First-principles data

r²SCAN+rVV10 predicts that Y(OH)F2·H2O (space group Pnma) (orbitals: F H O Y) has a share of O p at the bottom of a free layer's empty states of 9 %, a share of Y s at the bottom of a free layer's empty states of 13 % and a share of Y d at the bottom of a free layer's empty states of 1 %.